First-principles data

Within PBEsol, an atomically thin sheet of Ga2TeSe (+0.5% in-plane biaxial strain) (remark: doubtful) is found to have an electron affinity (EA) of 4.23 eV.